First-principles data

When ZnSiAsP (space group No. 9) is calculated with G₀W₀@r2SCAN (with r2SCAN's spin-orbit coupling added), the computed smallest direct gap from G0W0 with spin-orbit coupling is 1.95 eV and the lowest direct bandgap relative to the fundamental bandgap (one-shot GW with spin-orbit interaction) is 0.00 eV.

We ran G₀W₀@r2SCAN (with r2SCAN's spin-orbit coupling added) on CaZn4Te5 (space group P3m1) and found that its computed smallest direct gap from G0W0 with spin-orbit coupling is 2.03 eV and its lowest direct bandgap relative to the fundamental bandgap (one-shot GW with spin-orbit interaction) is 0.00 eV.

We ran G₀W₀@r2SCAN (with r2SCAN's spin-orbit coupling added) on Ca<sub>2</sub>Ga<sub>2</sub>O<sub>5</sub> (space group No. 46) and found that its computed smallest direct gap from G0W0 with spin-orbit coupling is 4.84 eV and its lowest direct bandgap relative to the fundamental bandgap (one-shot GW with spin-orbit interaction) is 0.00 eV.

We ran G₀W₀@r2SCAN (with r2SCAN's spin-orbit coupling added) on SnNb<sub>2</sub>(CP<sub>3</sub>O<sub>12</sub>)(PO<sub>4</sub>)<sub>3</sub> (space group No. 146) and found that its computed smallest direct gap from G0W0 with spin-orbit coupling is 5.18 eV and its lowest direct bandgap relative to the fundamental bandgap (one-shot GW with spin-orbit interaction) is 0.03 eV.